DFT results

We ran PBE on TlInSSe (space group P4/mmm) (+1.2% biaxial strain in the (100) plane) and found that its atomic volume is 25.8 A^3/atom.